Calculated properties

Compound; Symmetry; Case; Functional; Unit cell dimension a [Å]; Lattice parameter c [Å]; Mean dopant-site bond length (CN = 12) [Å]; Volumetric strain based on volume per atom [%]
AlCu; R-3m; Fe incorporated on the Cu sublattice (FeCu), 1 in 16; DFT-LDA; 2.717; 12.05; 2.616; -0.876